low-density non-crystalline InGaZnO4 (mass density 5.24 g/cm³), O atom (of a hydroxyl; neighbours In at 2.22 Å (which has 5 O), In at 2.25 Å (6 O), In at 2.30 Å (5 O); H at 0.969 Å; 0.97 Å from the defect) at interstitial H (charge +1; as a hydroxyl; nearest metals In at 2.6 Å, In at 2.7 Å, In at 2.7 Å, Zn at 2.7 Å and Zn at 3.6 Å) / HSE06 ΔSCF on r2SCAN geometries (remark: a learned potential made the glass; without the cell's charged background, about 0.2 eV higher per unit of positive charge) / O 1s core-level binding energy shift relative to the O average in the defect-free film 1.89 eV